Computed values

Crystal	System	Functional	Remark	Result
the reaction SiH3Br* → SiH3* + Br* on Si-terminated Mo5Si3(110)	-	rev-vdW-DF2	the barrier may be too low, as DFT didn't follow the whole path; it probably has a faster way to split	breaking Si-Br bond distance at the TS 2.89 Å; absolute value of the transition-state imaginary frequency, frozen slab 99 cm⁻¹; net QTAIM charge on the adsorbate in the transition state -0.38 e; ΔZPE‡ (forward) 0.01 eV
first transition state in the aqueous cleavage of the Ge-H bond of Ge(SiH3)2F-H (a cluster model of SiGe) by F⁻	3 further explicit waters, etchant at 1 mol/L, associative path; at this point: Ge-O forms and 2 H transfers	B3LYP-D4/C-PCM	-	d(Ge–H) for the bond to the leaving group 1.541 Å; magnitude of the imaginary frequency ν‡ 676 cm⁻¹; length of the forming Ge–O bond 2.113 Å; attack angle relative to the bond to the leaving group 90 °